[r2SCAN+rVV10] TaC2O4 (Fmmm): formation enthalpy = -1.7 eV atom⁻¹
[r2SCAN] BaAuPb3 (C2/m, monoclinic): formation enthalpy = -0.4 eV atom⁻¹
[r2SCAN+rVV10] CsGeI2Br (Pm): formation enthalpy = -1.0 eV atom⁻¹
[r2SCAN] calcium thiogallate (Fddd, orthorhombic): formation enthalpy = -1.3 eV atom⁻¹